Computed values

compound	space group	system	method	remark	result	lab value
GaAs	-	-	r²SCAN+rVV10	-	κ_L along a at 300 K (BTE, r2SCAN) 45.97 W/m·K; b-axis κ_l at T = 300 K obtained by solving the BTE with the r²SCAN functional 45.97 W/m·K; lattice contribution to the c-axis thermal conductivity at 300 K from Boltzmann transport theory at the r2SCAN level 45.97 W/m·K; cutoff MFP giving half of the total lattice thermal conductivity at 300 K by the BTE with the r2SCAN meta-GGA 214.7 nm; direction-averaged phonon thermal conductivity of the isotopically pure crystal at 300 K from the Boltzmann transport equation with r2SCAN 46.99 W/m·K; 4ph scattering rate Γ_4ph normalised by the total rate for heat-carrying modes at 300 K (BTE with r2SCAN force constants) 10.3 %	thermal conductivity = 0.46 W/(cm K), or 46 W/(m K) (300 K)
HfTiO4	P21212, no. 18	-	r²SCANh	-	total magnetic moment per atom 0.00 μB per atom	-
Pr2N	P-3m1	(10-13) surface	r2SCAN meta-GGA	perhaps lowered by a distortion	surface energy per unit area 0.95 J m⁻²	-
Ca2MnN3	Cmce	-	r2SCAN meta-GGA	-	calculated energy band gap 0.54 eV	-
RhPtZn3Sn2	P63/mmc, no. 194	-	r2SCAN meta-GGA	-	shear elastic modulus 43 GPa; tensile modulus 115 GPa	-
AgZn2AlTe4	I-42m	-	HSE06 hybrid DFT	-	calculated direct band gap 2.08 eV	-
Ta3Al	Cmcm	-	revTPSS	-	total magnetic moment per atom 0.00 μB per atom	-
Nb5Ir(1 3 0) slab	Cmmm, no. 65	-	r2SCAN meta-GGA	-	surface energy per unit area 2.73 J m⁻²	-